Si(100)(2×1)-F, one F atop each dimer atom, etch step (*Si)2(*SiF)Si• + C2F6(g) → (*Si)2(*SiF)SiF + CF3(CF2)(g) (the dangling bond taking F from C2F6), surface unit cell of 1.18 nm²; r2SCAN+rVV10; new silicon–fluorine bond length in the product 1.60 Å
amorphous SiO2 surface bearing 1.4 free OH groups per square nanometer, etch step (*O)3SiF + HF(g) → (*O)2SiF2 + *OH (HF breaking the Si-O back bond), cleavage of the 1.66 Å bond of the Si initially coordinated by F at 1.58 Å and O at 1.62, 1.64 and 1.66 Å, cell area 1.45 nm²; r2SCAN+rVV10 (remark: one patch of a glass that a learned potential made; one site of one small amorphous model; the surface is metastable, as it has a lower form); interatomic distance between the newly bonded Si and F atoms in the product 1.59 Å; interatomic distance between the newly bonded O and H atoms in the product 0.96 Å